Calculations on H interstitial near the amorphous HfO2/amorphous Al2O3 interface (host a-HfO2, depth from interface 1: 5.8 Å, bonded neighbors: 1 O at q = +1, 3 Hf at q = -1) with r²SCAN (remark: one site in one model; shallow levels aren't counted; its depth differs with its charge) yield a thermodynamically stable charge state with E_F at the valence band maximum of amorphous HfO2 of 1 e and a defect charge state with the Fermi level at the conduction band edge of amorphous HfO2 of -1 e.
Calculations on an O vacancy with added Cl near the interface of amorphous HfO2 on amorphous SiO2 (5.5 Å into the amorphous HfO2 from interface 1) with HSE (remark: one site in one model; shallow levels aren't counted; includes a wider rearrangement of the stack; its depth differs with its charge) yield a thermodynamically stable charge state with E_F at the valence band maximum of amorphous HfO2 of 3 e and a defect charge state with the Fermi level at the conduction band edge of amorphous HfO2 of -1 e.